| Compound | Symmetry | System | Functional | Remark | Result |
|---|---|---|---|---|---|
| α-gallium(III) nitride | - | Be on the Ga site neighboring P on the N site, charge 0, spin 1/2, about Cs symmetry | r2SCAN on HSE06 geometries | - | total spin-up minus spin-down population of the Be atoms 0.06 electrons; total spin-up minus spin-down population of the Ga atoms 0.05 electrons; total spin-up minus spin-down population of the N atoms 0.47 electrons; total spin-up minus spin-down population of the P atoms 0.43 electrons |
| clean hexagonal La₂O₃(0001) surface after substitution of 0.8 O nm⁻² by 2 F each | - | 1.20 nm² cell | r2SCAN+rVV10 | - | valence band maximum of the slab's upper half relative to vacuum -5.71 eV; E_CBM − E_vac for the slab's top half -1.41 eV |
| [Sc(C₆H₄O₂)₂(H₂O)₂]- in aqueous media | - | distorted octahedral, singlet, ligand bound by 4 phenolic O; ligand, in any protonation state: catecholate | ωB97M-V/SMD//B3LYP-D4 with no outer waters | - | lowest Wiberg bond order from Sc to the ligand's phenolic O 0.49; highest Wiberg bond order from Sc to the ligand's phenolic O 0.56; Sc–OH₂ bond order (Wiberg) 0.28 |
| CH3 adsorbed on Si-terminated MnP-type RhSi(011) (axes b < a < c) precovered with 8.8 CH3 per nm² | - | 1.58 nm² cell | r2SCAN+rVV10//rev-vdW-DF2 | the same calculation in rev-vdW-DF2 missed its lab check on clean surfaces; the layer rearranges into a lower form than its reference; the search may have missed a lower arrangement of the layer | adsorption energy, with more negative values meaning stronger binding -1.33 eV; change in adsorption energy relative to the clean surface (positive = weaker binding) 1.26 eV |
| Co | P63/mmc | step along [1-210] (that of faces tilted towards (10-10)) on the (10-11) surface, unreconstructed, terrace ending in a close pair of planes, one layer high, from the vicinal (30-32) surface with terraces 12.5 Å wide, lowest-energy edge termination in PBEsol, whose least coordinated atom is Co with 8 neighbours, mean over the Co atoms with 9 neighbours within 2.92 Å | PBEsol | - | outward displacement from the bulk position normal to the vicinal surface -0.01 Å; mean bond strain with respect to the bulk crystal -0.4 %; occupied d-band center relative to the Fermi level -2.04 eV; magnetic moment on the atom 1.71 μB |
| reaction MoO2(acac)2* → MoO(acac)2* + O* on Mo(110) precovered with 1.7 acac per nm² | - | 1.75 nm² cell, acac: acetylacetonate | optB88-vdW//rev-vdW-DF2 | the same calculation in rev-vdW-DF2 missed its lab check on clean surfaces' barriers; the saddle has no imaginary mode on a rigid slab; the layer rearranges into a higher form than its reference, and a lower one may exist; the search may have missed a lower arrangement of the layer | activation energy from the adsorbed reactant 1.04 eV; ETS − E(gas-phase reactant) -4.52 eV; transition-state destabilization relative to the clean surface, both energies referenced to the gas (positive = less stable) 1.24 eV |
| bare Cu(111) surface | - | O atom (bonded to C; one of 2 alike) of intact adsorbed RuCpEt(CO)2, coverage 1.14 per nm² | r2SCAN+rVV10 | - | bond length d(O-C) 1.18 Å; vertical distance above the highest heavy atom of the adsorbate-free surface 2.6 Å |
| amorphous In-Ga-Zn oxide (In:Ga:Zn = 1:1:4) | - | O atom (bonded to 2 In and 2 Zn; 2.97 Å from the defect) at an O vacancy (charge 0; the missing O was bonded to 2 In and 2 Zn; nearest metals In at 1.5 Å, Zn at 1.8 Å, Zn at 2.2 Å, Ga at 3.0 Å and In at 3.1 Å) | r²SCAN | not checked against measurements; a learned potential made the glass; with the core hole its sign may differ | O 1s binding energy shift without final-state effects, relative to the O average in the defect-free film -0.23 eV; initial-state ΔBE(O 1s) vs. the same atom without the defect -0.01 eV |
| hydroxylated α-cristobalite SiO₂(101) (single silanols, 4.9 OH/nm²) | - | C atom (in C4H10BO2; bonded to 2 H, O and C; one of 2 alike) of the adsorbed product of the step O-H* + B(OEt)3 → O-B(OEt)2* + EtOH, coverage 0.61 per nm² | PBEsol ΔSCF on r2SCAN+rVV10 geometries | not checked against measurements; the product may have lower forms | core-level C 1s binding-energy shift (relative to C bonded to 2 H, O and C in gaseous B(OEt)3) -0.13 eV |
| wurtzite aluminium nitride | P6₃mc | S on the N site neighboring Ti on the Al site, charge +1, spin 1/2, about Cs symmetry, nucleus: Al with 3 N at 1.85 to 1.86 Å and 1 S at 2.21 Å, 3.79 Å from the atom with the most spin, mean of 2 alike | r2SCAN on HSE06 geometries | - | e²qQ/h of ²⁷Al 11.3 MHz; site spin magnetisation (Voronoi-cell integration) 0.008 electrons |
| elementary step *CH₃CH(CH₃)OH → *CH₃C(CH₃)OH + *H on Rh(111) in the presence of 1.9 adsorbed MeCp per nm² | - | 1.57 nm² cell | rev-vdW-DF2 | this method missed its lab check on clean surfaces' barriers; it binds differently on the clean surface; the clean surface's cell may differ in width | transition-state destabilization relative to the clean surface, both energies referenced to the gas (positive = less stable) 0.13 eV |
| cleavage of the Si–Ge bond by HF in water for the SiF₃-Ge(GeH₃)₃ cluster model of SiGe | - | 3 further explicit waters, etchant at 1 mol/L, associative path | ωB97M-V/C-PCM//B3LYP-D4 | this method missed its lab check; in ωB97M-V/SMD it lies below a neighboring minimum, so is no barrier from that side | Gibbs free energy difference ΔG at 25 °C of transition state 1 (Si-F formation accompanied by H transfer) with respect to the sum of the isolated reactants 41.7 kJ/mol |